First-principles data

formula  symmetry  case  theory  remark  result
Al$_{2}$CuRuNi$_{2}$  No. 115  under 10 GPa  DFT (PBE)  -  D(E) averaged from about 0.2 eV below to about 0.2 eV above E$_{F}$ 0.841 states/eV per atom
Co$_{2}$CaGe$_{2}$  No. 139  in the YCo$_{2}$Ge$_{2}$ lattice  DFT-LDA  -  D(E) averaged from about 0.2 eV below to about 0.2 eV above E$_{F}$ 0.465 states/eV per atom
NiCdO$_{2}$  No. 156  in the CdZnO$_{2}$ lattice  DFT (PBEsol)  -  D(E) averaged from about 0.2 eV below to about 0.2 eV above E$_{F}$ 0.529 states/eV per atom; Fermi-surface average of v$_{F}$ 1.668 10⁵ m/s; degree of spin polarisation around E$_{F}$ -90.10 %; maximum spin magnetic moment on a single atom 1.527 μB
TiNb$_{4}$CN$_{4}$  No. 160  under 5 GPa  DFT (PBE)  -  D(E) averaged from about 0.2 eV below to about 0.2 eV above E$_{F}$ 0.447 states/eV per atom
ordered Hf$_{0.5}$Ti$_{0.5}$Si$_{2}$  No. 38  uniaxial [001] strain of -1.5%  vdW-DF-cx  doubtful: the average over energy may be far from the value at the Fermi level itself, and can even change the other way  D(E) averaged from about 0.2 eV below to about 0.2 eV above E$_{F}$ 0.241 states/eV per atom
TiCdO$_{2}$Se  No. 123  -  RPBE  -  D(E) averaged from about 0.2 eV below to about 0.2 eV above E$_{F}$ 0.162 states/eV per atom; Hill shear modulus 53.68 GPa; E$_{VRH}$ 136.2 GPa; C11 312.3 GPa; C12 108.6 GPa; C13 25.20 GPa
Cu$_{5}$IrNbTi$_{3}$  No. 38  under 8 GPa  DFT (r2SCAN)  -  D(E) averaged from about 0.2 eV below to about 0.2 eV above E$_{F}$ 0.482 states/eV per atom
PtSi  No. 186  -  DFT (PBE)  -  D(E) averaged from about 0.2 eV below to about 0.2 eV above E$_{F}$ 0.328 states/eV per atom; Fermi-surface average of v$_{F}$ 9.257 10⁵ m/s
TaC  No. 194  -  SCAN  -  D(E) averaged from about 0.2 eV below to about 0.2 eV above E$_{F}$ 0.399 states/eV per atom; Fermi-surface average of v$_{F}$ 6.871 10⁵ m/s
CoInO$_{3}$  No. 99  under 6 GPa  DFT (PBEsol)  doubtful  D(E) averaged from about 0.2 eV below to about 0.2 eV above E$_{F}$ 0.427 states/eV per atom
C$_{2}$Si$_{3}$  No. 44  -  DFT-LDA  -  D(E) averaged from about 0.2 eV below to about 0.2 eV above E$_{F}$ 0.289 states/eV per atom
Si  Pm-3m  -2% biaxial strain in the (111) plane  DFT (PBEsol)  -  D(E) averaged from about 0.2 eV below to about 0.2 eV above E$_{F}$ 0.408 states/eV per atom; Fermi-surface average of v$_{F}$ 13.35 10⁵ m/s; strain energy per atom 2.491 meV/atom; mean in-plane stress (negative in compression) 0.391 GPa
TiWO$_{4}$  No. 119  (001)-plane biaxial strain: +1.5%  DFT-LDA  -  D(E) averaged from about 0.2 eV below to about 0.2 eV above E$_{F}$ 0.330 states/eV per atom; strain energy per atom 10.58 meV/atom; mean in-plane stress (negative in compression) 10.70 GPa
ZrHf$_{2}$BC$_{2}$  No. 156  uniaxial [0001] strain of +1%  DFT (PBE)  -  D(E) averaged from about 0.2 eV below to about 0.2 eV above E$_{F}$ 0.237 states/eV per atom; strain energy per atom 1.187 meV/atom; tension-positive uniaxial stress 2.796 GPa
ordered Cd$_{0.25}$Zn$_{0.75}$  No. 25  -  DFT (PBE)  -  D(E) averaged from about 0.2 eV below to about 0.2 eV above E$_{F}$ 0.268 states/eV per atom; Fermi-surface average of v$_{F}$ 11.06 10⁵ m/s
Co5PdNi  Cm  +2% biaxial strain in the (001) plane  BLYP  -  D(E) averaged from about 0.2 eV below to about 0.2 eV above E$_{F}$ 1.154 states/eV per atom; degree of spin polarisation around E$_{F}$ -74.59 %; maximum spin magnetic moment on a single atom 1.742 μB
AgCo$_{2}$Ni  No. 123  -  DFT (PBE)  -  D(E) averaged from about 0.2 eV below to about 0.2 eV above E$_{F}$ 1.411 states/eV per atom; Fermi-surface average of v$_{F}$ 2.398 10⁵ m/s; degree of spin polarisation around E$_{F}$ -78.63 %; maximum spin magnetic moment on a single atom 1.778 μB; isotropically averaged Drude plasma energy 6.179 eV; free-carrier plasma energy in the ab plane 6.046 eV
WPI  P-6m2  at 4 GPa  DFT-LDA  -  D(E) averaged from about 0.2 eV below to about 0.2 eV above E$_{F}$ 0.478 states/eV per atom
Mn2CoAuSb2  R3m  -  SCAN  -  D(E) averaged from about 0.2 eV below to about 0.2 eV above E$_{F}$ 0.377 states/eV per atom; degree of spin polarisation around E$_{F}$ 54.96 %; maximum spin magnetic moment on a single atom 4.104 μB
SiIn  I-4m2  -  WC  -  D(E) averaged from about 0.2 eV below to about 0.2 eV above E$_{F}$ 0.484 states/eV per atom; Fermi-surface average of v$_{F}$ 10.41 10⁵ m/s
tetragonal WSi2  I4/mmm  -  DFT-LDA  -  D(E) averaged from about 0.2 eV below to about 0.2 eV above E$_{F}$ 0.083 states/eV per atom
Mn2SSe  P3m1  on the lattice of Zn2SSe  DFT (PBE)  -  D(E) averaged from about 0.2 eV below to about 0.2 eV above E$_{F}$ 0.753 states/eV per atom; Fermi-surface average of v$_{F}$ 2.083 10⁵ m/s; degree of spin polarisation around E$_{F}$ -44.91 %; maximum spin magnetic moment on a single atom 4.133 μB
HgInO  No. 67  under 9 GPa  DFT (PBE)  -  D(E) averaged from about 0.2 eV below to about 0.2 eV above E$_{F}$ 0.359 states/eV per atom
beta-brass (ZnCu)  No. 221  -  SCAN  -  D(E) averaged from about 0.2 eV below to about 0.2 eV above E$_{F}$ 0.234 states/eV per atom; Fermi-surface average of v$_{F}$ 14.01 10⁵ m/s
CoAl  No. 187  in the TiCo lattice  LDA (VWN)  -  D(E) averaged from about 0.2 eV below to about 0.2 eV above E$_{F}$ 0.714 states/eV per atom; Fermi-surface average of v$_{F}$ 4.207 10⁵ m/s; degree of spin polarisation around E$_{F}$ -23.41 %; maximum spin magnetic moment on a single atom 0.664 μB
Ge$_{2}$SbGaTe$_{5}$  No. 156  -  DFT (PBEsol)  -  D(E) averaged from about 0.2 eV below to about 0.2 eV above E$_{F}$ 0.280 states/eV per atom
Ni$_{3}$Pd$_{3}$GeSi$_{2}$  No. 174  -  DFT (r2SCAN)  -  D(E) averaged from about 0.2 eV below to about 0.2 eV above E$_{F}$ 0.244 states/eV per atom
NiVSi$_{4}$  No. 166  in the TiNiSi$_{4}$ lattice  DFT (PBEsol)  -  D(E) averaged from about 0.2 eV below to about 0.2 eV above E$_{F}$ 0.549 states/eV per atom
CoTiSr$_{2}$O$_{6}$  No. 123  -  TPSS  -  D(E) averaged from about 0.2 eV below to about 0.2 eV above E$_{F}$ 0.438 states/eV per atom; degree of spin polarisation around E$_{F}$ -87.76 %; maximum spin magnetic moment on a single atom 0.940 μB
FeB-type NiY  -  under 5 GPa  DFT-LDA  -  D(E) averaged from about 0.2 eV below to about 0.2 eV above E$_{F}$ 0.708 states/eV per atom
Sn$_{2}$PdAu  No. 164  -  AM05  -  D(E) averaged from about 0.2 eV below to about 0.2 eV above E$_{F}$ 0.390 states/eV per atom; Fermi-surface average of v$_{F}$ 8.899 10⁵ m/s
AlGa$_{2}$AsSb$_{2}$  No. 119  -  DFT (PBEsol)  doubtful: the k-mesh, or the interpolation on it, may be too coarse  D(E) averaged from about 0.2 eV below to about 0.2 eV above E$_{F}$ 0.367 states/eV per atom